pristine Ir(111), surface Ir atom (bonded to 9 Ir, and to N of the adsorbate; 0.1 Å above the adsorbate-free surface's top heavy atom; one of 2 alike) beside intact adsorbed Al(NMe2)3, areal coverage of 0.98 per square nanometer; PBEsol ΔSCF on r2SCAN+rVV10 geometries (remark: its lab check passed, but had no case like this); core-level Ir 4f7/2 binding energy (from the Fermi level, calibrated to one measured line) 60.68 eV; core-level Ir 4f7/2 binding-energy shift (relative to the substrate's own line) -0.13 eV
Mo(cyclo[CCHCHCHCH]) adsorbed on Mo/Si-terminated tetragonal MoSi2(110); rev-vdW-DF2; net Bader charge on the adsorbate -0.28 e; work function change on adsorption (one adsorbate per 1.25 nm²) -0.29 eV; highest harmonic wavenumber of the adsorbate 3132 cm-1